Simulation summary

crystal & space group & functional & remark & result & expt. \\
\hline
NaSb & P21/c & DFT-PBEsol & - & E_form -0.31 eV/atom & formation enthalpy = -66.2 kJ/mol \\
Aurivillius-phase SrBi2Nb2O9 & Cmc21 & vdW-DF-cx & - & E_form -2.41 eV/atom & - \\
rutile GeO2 & P42/mnm & BLYP & - & E_form -1.50 eV/atom & formation enthalpy = -580 kJ/mol (tetragonal, 298 K) \\
CaV2O6 & C2/m & r²SCAN0 & - & calculated E_g 5.73 eV & - \\
Sc2Co & I4/mcm & revPBE & - & net magnetic moment μ 0.00 μB/atom & - \\
BaHo2ZnO5 & Pnma & RPBE & of the electrons alone, at long wavelengths & index of refraction (n) 2.12; Δn 0.0222 & - \\
ThOS & P4/nmm & BLYP & - & E_form -3.12 eV/atom & - \\
Fe2MnGa & Fm-3m & OFR2 & - & E_form -0.07 eV/atom & - \\
hP12-WB2 & P63/mmc & SCAN & - & E_form -0.25 eV/atom & - \\
rutile NiF2 & P42/mnm & r²SCAN+D4 & - & lattice parameter along the a axis 4.636 Å; c-axis lattice parameter 3.057 Å & a = 4.65, c = 3.083 Å (rutile) \\
Bi2CdS4 & C2/m & DFT-PBE & - & E_form -0.43 eV/atom & - \\
Hf3Si2 & P4/mbm & r²SCANh & - & volume per atom 18.0 Å^3/atom & - \\